Calculated properties

r2SCAN on HSE06 geometries gives Al on Sn's site next to Nb on Sn's site in rutile SnO2 [P42/mnm] (charge +1, spin 1/2, about Cs symmetry, nucleus: Sn with 6 O at 2.05 to 2.10 Å, 4.63 Å from the atom with the most spin, mean of 2 alike) (remark: the isotropic part lacks core polarization) an isotropic ¹¹⁹Sn hyperfine coupling a of 51.7 MHz and an axial ¹¹⁹Sn hyperfine coupling b (A∥ = a + 2b) of -0.81 MHz.